When hexagonal potassium antimonide is calculated with PET-OMAD-S+D3(BJ) (machine-learned potential), the formation energy is -0.44 eV/atom. As measured, it has a formation enthalpy of -188 kJ/mol (hexagonal DO18, 298 K).

When thallium lead iodide (#221) is calculated with r²SCAN, the formation energy is -0.75 eV/atom.